indium(III) phosphide, O_P-P_In associate, most stable configuration of each charge state by hybrid DFT (HSE06) => Ω_rel for q = +1 with EF at the valence-band maximum -26.4 Å^3, relaxation volume for q = +1, EF at the CBM -12.2 Å^3, change in formation energy per unit tensile biaxial strain in the (001) plane for charge state +1 with the Fermi level at the valence band maximum 106 meV/%, minimum ∂E_form/∂ε over orientations, uniaxial tension along [110] with lateral relaxation, charge state +1, Fermi level at Ev -17 meV/%, upper limit over orientations of the formation energy vs. tensile strain slope, uniaxial stress along [110], charge +1, Fermi energy at the valence band edge 122 meV/%
PdAl [#198], Al_Pd antisite paired with an Pd interstitial, most stable of the geometries considered by DFT (r2SCAN) => Ω_rel (supercell size: 128 sites) 24.1 Å^3
body-centered cubic tantalum metal, Mo_Ta-V_Ta associate, at the global minimum of its migration energy profile by DFT (r2SCAN) (remark: the same calculation in PBEsol missed its lab check) => relaxation volume -10.8 Å^3
ferroelectric orthorhombic hafnium dioxide, point defect N_O, most stable configuration of each charge state by DFT (r2SCAN) (remark: not checked against measurements) => Ω_rel for q = -1 with EF at the valence-band maximum 2.8 Å^3, relaxation volume for q = -1, EF at the CBM 1.0 Å^3, change in formation energy per unit tensile biaxial strain in the (001) plane for charge state -1 with the Fermi level at the valence band maximum -33 meV/%, strain coefficient of the formation energy for uniaxial stress along [100], tension positive, charge state q = -1, EF = VBM 14 meV/%
InGaZnO4 [P2/m], Hf on In's site next to Zn on Ga's site, with its cations ordered, in its lowest form at each charge by HSEsol (remark: not checked against measurements) => relaxation volume ΔV_rel of the 0 charge state 1.4 Å^3, slope of the defect formation energy versus biaxial strain in the (001) plane (tensile positive) for charge state 0 -26 meV/%, ∂E_form/∂ε for [100] uniaxial loading with free lateral relaxation, tensile strain positive, charge 0 -9 meV/%
Al5Mo [R-3c], off-center Cl on Mo's site by DFT (r2SCAN) => Ω_rel (supercell size: 192 sites) 16.5 Å^3, nearest defect atom–Al distance 2.30 Å, Δr(Cl), displacement of the defect atom from the site centre 1.00 Å
ZrSi2 [Cmcm], off-center F on Si's site, the 4c Si site whose nearest neighbor is Si at 2.39 Å by DFT (r2SCAN) (remark: another form has nearly the same energy) => Ω_rel (supercell size: 216 sites) -0.1 Å^3, nearest defect atom–Zr distance 2.23 Å, Δr(F), displacement of the defect atom from the site centre 0.75 Å, Bader charge on the F point-defect atom -0.85 e
gallium(III) nitride, F_N-O_N associate, most stable configuration of each charge state by hybrid DFT (HSE06) (remark: not checked against measurements) => Ω_rel for q = +1 with EF at the valence-band maximum 6.1 Å^3, relaxation volume for q = +1, EF at the CBM 12.2 Å^3, change in formation energy per unit tensile biaxial strain in the (001) plane for charge state +1 with the Fermi level at the valence band maximum -208 meV/%, minimum ∂E_form/∂ε over orientations, uniaxial tension along [100] with lateral relaxation, charge state +1, Fermi level at Ev -81 meV/%, upper limit over orientations of the formation energy vs. tensile strain slope, uniaxial stress along [100], charge +1, Fermi energy at the valence band edge -50 meV/%
aluminum nitride, point defect Ge_Al, most stable configuration of each charge state by DD-r²SCAN (remark: not checked against measurements) => Ω_rel for q = +1 with EF at the valence-band maximum 0.4 Å^3, relaxation volume for q = +1, EF at the CBM 7.5 Å^3, change in formation energy per unit tensile biaxial strain in the (001) plane for charge state +1 with the Fermi level at the valence band maximum 107 meV/%, strain coefficient of the formation energy for uniaxial stress along [100], tension positive, charge state q = +1, EF = VBM 38 meV/%
gallium(III) phosphide, N_P-O_P associate, most stable configuration of each charge state by DD-r²SCAN (remark: not checked against measurements) => Ω_rel for q = -1 with EF at the valence-band maximum -35.2 Å^3, relaxation volume for q = -1, EF at the CBM -32.3 Å^3, min. slope of formation energy vs. (001) biaxial tensile strain across orientational variants of the defect, q = -1, EF = VBM 168 meV/%, (dE_f/dε_∥)_max over orientations, (001) biaxial strain, tension positive, q = -1, EF = E_VBM 335 meV/%, minimum ∂E_form/∂ε over orientations, uniaxial tension along [110] with lateral relaxation, charge state -1, Fermi level at Ev 18 meV/%, upper limit over orientations of the formation energy vs. tensile strain slope, uniaxial stress along [110], charge -1, Fermi energy at the valence band edge 166 meV/%
monoclinic zirconium oxide [#14], point defect W_Zr, most stable configuration of each charge state by DFT (r2SCAN) (remark: not checked against measurements) => Ω_rel for q = +2 with EF at the valence-band maximum -6.6 Å^3, relaxation volume for q = +2, EF at the CBM -6.3 Å^3, change in formation energy per unit tensile biaxial strain in the (001) plane for charge state +2 with the Fermi level at the valence band maximum 155 meV/%, strain coefficient of the formation energy for uniaxial stress along [100], tension positive, charge state q = +2, EF = VBM 104 meV/%
scandium monosilicide [#63], point defect V_Si by DFT (r2SCAN) (remark: it's magnetic in only some functionals) => Ω_rel (supercell size: 192 sites) -2.2 Å^3, minimum distance between the vacant lattice site and Si 2.38 Å